Calculated properties

r²SCAN run on tetragonal Ca-Mg-Cu compound CaMg4Cu2 (space group P4_2/mnm, tetragonal) finished: density = 3.00 g/cm^3, energy relative to competing phases = 58 meV per atom, cohesion energy = 2.45 eV atom⁻¹, DOS at the Fermi level = 0.39 per eV per atom
r2SCAN+rVV10 run on trigonal PdSrTeO6 (space group P312, trigonal) finished: E_f = -1.59 eV atom⁻¹